Simulation summary

At the strained cells' stresses (r2SCAN) level, Ag₃Au₃Ge₄P₁₂Si₆ (space group No. 160) (temperature: 900, bands: hse06, carriers: holes, doping: 19) shows a longitudinal elastic modulus (AMSET input) of 147 GPa.